Computed values

formula	system	method	remark	result
an O vacancy near the interface of SiO2 on the polar faces of GaN	1.8 Å into the amorphous SiO2 from interface 2, the N face, (000-1), of GaN against SiO2, at a site bonded to 1 Ga + 1 Si	HSE06	one site in one model; the defect moves or rebonds away from this site; not converged with the cell's size; this method missed its lab check	transition level above valence band of GaN (+2/0) 2.03 eV; transition level below conduction band of GaN (+2/0) 1.18 eV; transition level above valence band of amorphous SiO2 (+2/0) 3.07 eV; transition level below conduction band of amorphous SiO2 (+2/0) 4.40 eV
V_N defect in the interface region of Al$_{2}$O$_{3}$ on GaN(0001)	6.2 Å into the GaN from interface 2, the N face, (000-1), of GaN against Al2O3, at a site bonded to 4 Ga	r2SCAN	one site in one model; the same calculation in HSE06 missed its lab check	transition level above valence band of GaN (+1/0) 2.34 eV